intermetallic Ti2ZnGa3 [Cmmm, #65]
functional: MACE-MPA-0 (machine-learned potential)
volume: 15.5 Å^3/atom